1. ordered ZnSi0.75Ge0.25N2 (space group P1): HSE12s (remark: doubtful: it includes the strain energy of another functional's geometry) ZnSiN2–ZnGeN2 mixing energy (Pna21 endmembers as reference) 3.861 meV/atom